amorphous InGaZnO4 cooled from the melt at 270 K/ps, In atom (with a share of the trapped electrons; neighbours O at 2.12, 2.15, 2.30 and 2.31 Å; nearest metal Zn at 2.66 Å; 1.88 Å from the defect) at an O vacancy holding one H (charge -1; as H on metal; the missing O was bonded to 2 In, 1 Ga and 1 Zn; nearest metals In at 1.9 Å, Ga at 1.9 Å, Zn at 2.0 Å, In at 2.7 Å and Ga at 3.6 Å); r2SCAN ΔSCF (remark: not checked against measurements; a learned potential made the glass; it may ionize in a larger cell; metals trap two of the electrons, and in HSE06 such forms are almost never as stable as charge +1; without the cell's charged background, about 0.2 eV higher per unit of positive charge); core-level In 3d binding-energy shift (relative to its element's mean in the defect-free film) -0.74 eV